First-principles data

| compound | space group | case | method | cell volume per atom [Å³ per atom] |
|---|---|---|---|---|
| Zr3TiS8 | R-3m | at 2 GPa | rev-vdW-DF2 | 21.1 |